{"compound": "Ga2Te2ClBr", "space_group": "P1", "system": "P1 ordering", "method": "rVV10", "average electron effective mass [mₑ]": 0.33}
{"compound": "Ca-Au compound Ca5Au2", "space_group": "C2/c", "system": "under uniaxial strain of -3.6% in the [010] direction", "method": "WC", "density of states within about 0.4 eV of the Fermi energy [states/eV per atom]": 0.813}
{"compound": "Al7As4Sb3", "space_group": "R3", "method": "GGA-PBEsol", "static relative permittivity": 13}
{"compound": "tetragonal CHN", "system": "at 4 gigapascals", "method": "PBEsol+D3(BJ)", "remark": "doubtful", "hole effective mass m_h* harmonically averaged over directions [mₑ]": 2.102}